Q: What does RPBE at r2SCAN's lattice give for interstitial C next to interstitial O in diamond cubic Si (Fd-3m) (charge +1, Cs symmetry, local vibrational mode: the highest of 4)?
A: The harmonic frequency calculated in the 64-atom host supercell with one k-point is 1052 1/cm.

Task: estimate the r2SCAN-D4//ωB97X-D3(BJ) result for cleavage of the Zr(SH)2–SH bond in gas-phase Zr(SH)3 (remark: not checked against measurements; a ground state's spin is unsure).
Answer: bond dissociation energy at 0 K 3.95 eV

Task: estimate the PBEsol at r2SCAN's lattice result for the (C_Si + Hf_Si) complex in alpha-quartz O2Si (P3221) (defect charge 0, C1 point symmetry) (remark: the structure may be metastable in r2SCAN).
Answer: mean C–O distance (defect C to 3 O neighbours) 1.384 Å

Task: estimate the PBE0-D3(BJ)//ωB97X-D3(BJ) result for the gas-phase dissociation Ir(Me-amd)(C2H4)2 → Ir(C2H4)2 + Me-amd (Me-amd: N,N'-dimethylacetamidinato) (remark: not checked against measurements).
Answer: bond dissociation energy at 0 K 3.43 eV

Task: estimate the r2SCAN+rVV10 result for the reaction Ru(C6H6)(chd) → Ru(chd)* + C6H6* (Ru(C6H6)(chd) = (benzene)(1,3-cyclohexadiene)ruthenium) at a full inhibitor layer of bis(dimethylamino)dimethylsilane (bound by SiMe2(NMe2)2 → SiC6H17N2* + ½ H2; 1.9 per nm²) on Ru (0001), bare (in-plane cell area 1.57 nm²) (remark: not checked against measurements; the inhibitors move aside, over an unknown barrier).
Answer: reaction energy with the products still adsorbed, referenced to the separated reactants -0.83 eV

Q: What does scalar-relativistic r2SCAN give for a two-atom system of uncharged In and Ba in free space (energetically lowest electronic state obtained)?
A: The highest occupied orbital eigenvalue ε_H at 0.8 Å is -3.32 eV, the highest occupied orbital eigenvalue ε_H at 0.9 Å is -2.71 eV, the highest occupied orbital eigenvalue ε_H at 1 Å is -2.54 eV, the highest occupied orbital eigenvalue ε_H at 1.1 Å is -2.81 eV, the highest occupied orbital eigenvalue ε_H at 1.2 Å is -2.94 eV and the highest occupied orbital eigenvalue ε_H at 1.3 Å is -2.98 eV.

Q: What does harmonic transition-state theory on r2SCAN+rVV10//rev-vdW-DF2 give for the conversion of adsorbed AlH3Cl and adsorbed RuCl3 into adsorbed RuHCl3 and adsorbed AlH2Cl on Al-terminated RuAl(100) (remark: the same calculation in rev-vdW-DF2 missed its lab check on barriers; a bond is so stretched that an adsorbate may be little more than its pieces; the barrier may be far too high, as the path may not begin at the reactant's lowest pose; no saddle was found on the path)?
A: The log10(k_f/s⁻¹) at 200 °C, per site at unit coverages is 4.6, the log10(k_f/s⁻¹) at 300 °C, per site at unit coverages is 6.3 and the log10(k_f/s⁻¹) at 400 °C, per site at unit coverages is 7.5.

Task: estimate the r2SCAN on r2SCAN+rVV10 geometries result for a surface Si atom (bonded to 2 Si and 4 Ti, and to C of the adsorbate; level with the adsorbate-free surface's top heavy atom) beside intact adsorbed HCOOH on clean C54 TiSi2(001) surface (surface coverage 0.64 nm⁻²) (remark: the thin slab distorts; the surface is metastable, as it has a lower form).
Answer: Bader effective charge of silicon in the ground state 0.13 e and Bader charge of Si with the core hole (hole charge included) -0.57 e

Task: estimate the harmonic transition-state theory on r2SCAN+rVV10//rev-vdW-DF2 result for the reaction HBr* + O* → OH* + Br* on Mo(321) (remark: the same calculation in rev-vdW-DF2 missed its lab check on barriers).
Answer: log10(k_f/s⁻¹) at 200 °C, per site at unit coverages 11.4, log10(k_f/s⁻¹) at 300 °C, per site at unit coverages 11.6, log10(k_f/s⁻¹) at 400 °C, per site at unit coverages 11.7 and log10 of the reverse rate constant in s⁻¹ at 300 °C, per site at unit coverages -6.0

Q: What does DD-PBE0 on HSE06 geometries give for the (F_N + Va_Ga) complex in GaN (charge 0, spin 1/2, about C1 symmetry, nucleus: Ga with 4 N at 1.93 to 1.95 Å, 1.93 Å from the atom with the most spin) (remark: the isotropic part lacks core polarization)?
A: The Fermi contact term for ⁶⁹Ga is -93.1 MHz and the axial hyperfine coupling constant b of ⁶⁹Ga (with A∥ = a + 2b) is 3.68 MHz.

Task: estimate the DFT (r2SCAN) result for an O atom (bonded to 3 In; 3.24 Å from the defect) at an O vacancy (charge 0; the missing O was bonded to 4 In; nearest metals In at 1.8 Å, In at 2.2 Å, In at 2.9 Å, In at 3.0 Å and In at 3.1 Å) in amorphous In2O3 (remark: not checked against measurements; a learned potential made the glass; it may ionize in a larger cell; includes a lasting rearrangement of the glass; with the core hole its sign may differ).
Answer: O 1s XPS binding energy shift (initial-state approximation) referenced to the mean of all O sites in the defect-free film -0.09 eV and initial-state O 1s core-level shift (CLS) from the same atom's binding energy in the pristine structure -0.23 eV

Task: estimate the scalar-relativistic r2SCAN result for a two-atom system of uncharged P and As in free space (state: lowest found, ratio: interaction energy / unscreened nuclear repulsion energy) (remark: not checked against measurements).
Answer: screening function at an interatomic distance of 1.8 Å -0.000888 and screening function at an interatomic distance of 2 Å -0.00120

Q: What does ωB97X-D3(BJ) give for gaseous GaMe2(OtBu) (name: (tert-butoxo)dimethylgallium)?
A: The q_Hirshfeld(Ga) is 0.55 e, the Hirshfeld partial charge on each Me ligand is -0.14 e and the t-butoxide ligand charge (Hirshfeld) is -0.26 e.

Q: What does DFT (r2SCAN) give for the P21/c monoclinic phase of Hf0.5Zr0.5O2 with Sm dopants at 12.5% of cation sites and charge-neutralizing O vacancies at 3.12% of sites (no applied stress, one SQS realization with cell contents Hf14Zr14Sm4O62) (remark: not checked against measurements; the polar phase is strongly distorted)?
A: The energy difference from the polar Pca2_1 phase, E − E(Pca2_1) is -26.1 meV per formula unit.

Q: What does DFT (r2SCAN) give for the Σ73 (830)[001] symmetric tilt grain boundary in fcc Al (remark: not checked against measurements)?
A: The reversible work of separation into plain, relaxed crystal faces is 1.64 J m-2 and the energy per unit area to cleave the defect-free crystal along the boundary planes is 2.33 J m-2.

Q: What does r2SCAN on r2SCAN+rVV10 geometries give for a surface Hf atom (bonded to 6 O, and to C of the adsorbate; 1.4 Å below the adsorbate-free surface's top heavy atom) beside intact adsorbed acetylacetone (enol) on bare monoclinic HfO2(-111) (coverage 0.76 per nm²) (remark: at best metastable, as a reacted form is lower)?
A: The Bader effective charge of hafnium in the ground state is 2.60 e and the Bader charge of Hf with the core hole (hole charge included) is 2.69 e.

Task: estimate the HISS result for interstitial oxygen in amorphous gallium zinc oxide (Ga:Zn = 1:2) (site relaxing to an O–O peroxide dimer in the 0 charge state, with neighbors Ga at 1.90 Å and Zn at 2.08 Å on one end, two Zn at 1.92 and 1.98 Å on the other) (remark: a learned potential made the glass; not checked against measurements, and a related check on crystals missed; a single hole may be bound too weakly; one site in one model; a lower form of another sort isn't counted).
Answer: (0/1-) level's depth below the conduction band minimum 0.76 eV, (1-/2-) level's depth below the conduction band minimum 2.04 eV, (0/1-) level relative to the valence band maximum 2.69 eV and (1-/2-) level relative to the valence band maximum 1.41 eV

Task: estimate the r2SCAN+rVV10//rev-vdW-DF2 result for Ti(CH3)(NH2)Cl3* + H* -> Ti(NH2)Cl3* + CH4* on N/Ti-terminated TiN (100) (remark: the same calculation in rev-vdW-DF2 missed its lab check).
Answer: ΔE‡ from the separately adsorbed reactants 1.39 eV

Task: estimate the r2SCAN+rVV10 with HSE06 band edges result for a Ru_i center in 3R-MoS2 (R3m) (optimal growth conditions for doping, Ru at 0 eV on a chemical-potential scale where the pure element is 0) (remark: a lower state may be missing; an unsure finite-size correction; not checked against measurements).
Answer: E_form at the VBM (q = +3) 2.06 eV

Task: estimate the r2SCAN-D4//ωB97X-D3(BJ) result for the gas-phase ion-pair formation e⁻ + SnCl3(OSiMe3) → SnCl2(OSiMe3)⁺ (rearranged) + Cl⁻ + e⁻ (remark: not checked against measurements).
Answer: thermodynamic energy threshold E_thr at 0 K 6.83 eV

Q: What does transition-state theory on rev-vdW-DF2//r2SCAN+rVV10 (no better than guessing on published processes) give for the initial uptake of MoCl5 after the inhibitor acetylacetone (enol) (100 Pa; a layer with a one-molecule gap in each cell wherever it stays) on bare Mo(110) versus amorphous Si3N4 with 4.3 NH2 and 4.3 NH per nm² (precursor at 10 Pa) (remark: this method missed its lab check on sticking probabilities; first steps on ideal surfaces, not a film's selectivity; one patch of a glass that a learned potential made; the slab has a lower form; this approach missed its lab check on selectivity; uptake on Mo(110) may be too high; uptake on Si3N4 may be too high)?
A: The log10 of the Mo(110)/Si3N4 uptake rate ratio at 250 °C is 0.0 and the log10 of the Mo(110)/Si3N4 uptake rate ratio at 400 °C is 0.5.

Q: What does RPBE give for Co substituting for Si at the coincidence interface of B20 CoSi(001) with Ta-terminated WC-type TaN(0001) (one antisite in an interface area of 1.54 nm², surface-cell ratio 8:21, relative rotation 0°, mismatch accommodated in TaN (-0.5%, -1.5%)) (remark: not checked against measurements; an idealized interface, with no sites tried inside the TaN; the interface was relaxed in a higher electronic state)?
A: The E_seg at the most stable segregation site, relative to a substitutional site in bulk CoSi (negative if bound) is -1.02 eV.

Q: What does optB88-vdW//rev-vdW-DF2 give for the dissociation of adsorbed SiH into adsorbed H and adsorbed Si on the Si-terminated NbSi2(10-12) surface (remark: the same calculation in rev-vdW-DF2 missed its lab check)?
A: The reaction barrier measured from the adsorbed reactant is 0.79 eV.

Task: estimate the optB88-vdW//rev-vdW-DF2 result for the (101) surface of ZrAl3 (I4/mmm) (outer planes as cut: Al/Al/Al/Zr at depths of 0.0/0.5/1.0/1.5 Å, axes: 4.0 × 4.0 × 17.3 Å) (remark: not checked against measurements).
Answer: WF 4.70 eV
Measurements on ZrAl3 (phase not stated) find a work function of 3.31 eV (1400 K, approximate).

Q: What does optB88-vdW//r2SCAN+rVV10 give for bis(cyclopentadienyl)dihydridomolybdenum adsorbed on a full inhibitor layer of acetylacetone (enol) (bound by Hacac → C5H7O2* + ½ H2; 2.7 per nm²) on W (110), bare (in-plane cell area 1.48 nm²) (remark: not checked against measurements)?
A: The ΔE_ads for the molecularly adsorbed state (negative = stable) is -0.68 eV.

Task: estimate the HSE06 on r2SCAN geometries result for an In atom (bonded to 5 O; 1.96 Å from the defect) at an O vacancy (charge +2; the missing O was bonded to 2 In and 2 Zn; nearest metals In at 2.0 Å, Zn at 2.5 Å, In at 2.6 Å, Zn at 3.1 Å and Zn at 3.3 Å) in low-density amorphous structure of InGaZnO4 at 5.53 grams per cubic centimetre (remark: such values missed their lab check, which had only other elements; a learned potential made the glass; includes a lasting rearrangement of the glass).
Answer: ¹¹⁵In quadrupolar coupling constant C_Q 114 MHz

Q: What does hybrid DFT (HSE06) give for a near-interface Si dangling bond with three O neighbours in SiO2/Si(001) (model 4) (a-SiO2 side of interface 1, d = 3.3 Å) (remark: one site in one model; one charge is only metastable; this method missed its lab check)?
A: The thermodynamic transition level ε(0/-1) relative to the Si valence band maximum is 2.10 eV, the distance of the (0/-1) trap level below E_C of Si is -0.97 eV, the ε(0/-1) − E_VBM, a-SiO2 is 5.57 eV and the depth of the (0/-1) defect level below the conduction band edge of amorphous SiO2 is 1.90 eV.

Q: What does HSE06 on r2SCAN geometries give for a Ga atom (bonded to 4 O; 3.20 Å from the defect) at an O vacancy (charge 0; the missing O was bonded to 3 Ga; nearest metals Ga at 1.6 Å, Ga at 1.7 Å, Ga at 2.4 Å, Ga at 2.8 Å and Ga at 3.2 Å) in amorphous oxide with a metal composition of In:Ga:Zn = 1:4:1 (remark: such values missed their lab check; a learned potential made the glass; the sign means little, as η is near 1)?
A: The nuclear quadrupole coupling constant C_Q of ⁷¹Ga is 20.4 MHz.

Q: What does PBEsol ΔSCF on HSE06 geometries give for a Si atom (bonded to 4 O at 1.61 to 1.62 Å; 6.1 Å into the amorphous SiO2 from the interface) in a stack of amorphous SiO2 on amorphous InGaZnO4 (model 2) (remark: atoms' shifts narrowly missed their lab check; one small model of the interface; the frozen core made Si's shifts 12% too large in test molecules)?
A: The Si 2p core-level shift with respect to the mean binding energy in the a-SiO2 interior is 0.21 eV, the initial-state Si 2p CLS (vs. a-SiO2 interior average) is 0.22 eV and the final-state (relaxation) component of the Si 2p chemical shift referenced to the mean peak position inside the amorphous SiO2 is -0.01 eV.

Task: estimate the r2SCAN+rVV10//rev-vdW-DF2 result for the reaction Pt(CH2)* → Pt* + CH2* on Pt(111) (remark: the same calculation in rev-vdW-DF2 missed its lab check).
Answer: reaction barrier measured from the adsorbed reactant 0.79 eV

Q: What does PBE0-D3(BJ) give for the gas-phase reaction Pt(MeCp)Me3 + H2O → Pt(MeCp)Me2(OH) + CH4?
A: The absolute wavenumber of the transition state's imaginary normal mode is 1111 1/cm, the TS O-H bond distance (cleaving bond) is 1.359 Å, the TS Pt-C bond distance (cleaving bond) is 2.338 Å, the r‡(C···H), forming is 1.308 Å and the r‡(Pt···O), forming is 2.151 Å.

Task: estimate the RPBE//rev-vdW-DF2 result for RhCl(CO)(ads) → Rh(CO)(ads) + Cl(ads) on Si-terminated RhSi(011) (MnP type, axes b < a < c) (remark: this method puts whole depositions too far uphill).
Answer: energy change of the surface reaction, each species adsorbed on its own -0.39 eV